Simulation summary

With HSE06, we obtain for ScIn3BN5 (space group R3m) a calculated minimum vertical band gap of 1.268 eV. With PBEsol, we obtain for Lu3Zr2N4 (space group P-3m1) (on the lattice of Y3Zr2N4) a basal-plane resistivity due to electron-phonon scattering at 300 K of 45.12 uOhm cm, a phonon-limited electrical resistivity ρc at 300 K of 99.93 uOhm cm, a total EPC strength λ of 0.500 and a 300 K electron mean free path of 3.742 nm. With Stillinger-Weber (force field), we obtain for trigonal Cd5Hg3S5Se3 (space group P3m1, no. 156) a cell volume per atom of 26.0 Å^3/atom. With r2SCAN, we obtain for MgCdSi2P4 (space group I-4) (-2.4% biaxial strain in the (001) plane) a cell volume per atom of 20.7 Å^3/atom.